hexagonal BaVSe3 in P63/mmc, (20-21) surface, ending in Se (out of BaSe3) over BaSe (out of BaSe3) and V by r²SCAN => work function Φ 4.3 eV